Crystal & Case & Functional & Remark & Result \\
\hline
amorphous In-Ga-Zn oxide (In:Ga:Zn = 2:1:3) & O atom (bonded to 1 In and 2 Zn at 1.90 to 2.08 Å), defect-free, quenched sample 6 & HSE06 on r²SCAN geometries & such values missed their lab check; a learned potential made the glass; the sign means little, as η is near 1 & C_Q(¹⁷O) 3.33 MHz \\
a-InGaZnO (In:Ga:Zn = 3:1:1) & O atom (bonded to 4 In at 2.13 to 2.29 Å), undefected host, quenched structure no. 6 & HSE06 on r²SCAN geometries & such values missed their lab check; a learned potential made the glass & C_Q(¹⁷O) -3.38 MHz \\
Ga-Zn-O in the amorphous phase (Ga:Zn at. ratio 1:1) & O atom (bonded to 1 Ga and 2 Zn; 2.34 Å from the defect) at interstitial H (charge -1; as a hydroxyl; nearest metals Zn at 2.4 Å, Ga at 2.4 Å, Zn at 2.4 Å, Zn at 2.6 Å and Ga at 3.2 Å) & HSE06 on r²SCAN geometries & such values missed their lab check; a learned potential made the glass; metals trap two of the electrons; includes a lasting rearrangement of the glass; the sign means little, as η is near 1 & C_Q(¹⁷O) 3.88 MHz \\
a-InGaZnO (In:Ga:Zn = 3:2:1) & O atom (bonded to 3 In; 3.20 Å from the defect) at an O vacancy (charge 0; the missing O was bonded to 2 In and 2 Ga; nearest metals Ga at 1.7 Å, Ga at 1.8 Å, In at 2.0 Å, In at 2.4 Å and In at 3.5 Å) & LAK on r²SCAN geometries & such values missed their lab check; a learned potential made the glass; includes a lasting rearrangement of the glass & C_Q(¹⁷O) 5.65 MHz \\
Ga-Zn-O in the amorphous phase (Ga:Zn at. ratio 5:1) & O atom (bonded to 2 Ga and 1 Zn at 1.81 to 1.90 Å), undefected host, quenched structure no. 6 & HSE06 on r²SCAN geometries & such values missed their lab check; a learned potential made the glass & C_Q(¹⁷O) 6.18 MHz \\
a-InGaZnO (In:Ga:Zn = 2:3:1) & O atom (bonded to 3 In; 3.73 Å from the defect) at interstitial H (charge +1; as a hydroxyl; nearest metals Ga at 2.3 Å, In at 2.6 Å, In at 2.7 Å, In at 2.9 Å and In at 2.9 Å) & HSE06 on r²SCAN geometries & such values missed their lab check; a learned potential made the glass & C_Q(¹⁷O) 5.92 MHz \\
Ga-Zn-O in the amorphous phase (Ga:Zn at. ratio 1:5) & O atom (bonded to 1 Ga and 3 Zn at 1.89 to 2.06 Å), undefected host, quenched structure no. 7 & r2SCAN meta-GGA & such values missed their lab check; a learned potential made the glass; the sign means little, as η is near 1 & C_Q(¹⁷O) 2.42 MHz; η_Q 0.98 \\
melt-quenched amorphous InGaZnO4 (quench rate 3 K/ps) & O atom (bonded to 2 In and 2 Ga; 3.71 Å from the defect) at an O vacancy holding one H (charge -1; as H on metal; the missing O was bonded to 3 Ga; nearest metals Ga at 1.7 Å, Ga at 2.0 Å, Ga at 2.2 Å, Ga at 3.0 Å and Zn at 3.3 Å) & HSE06 on r²SCAN geometries & such values missed their lab check; a learned potential made the glass; metals trap two of the electrons, and in HSE06 such forms are almost never as stable as charge +1 & C_Q(¹⁷O) 3.33 MHz \\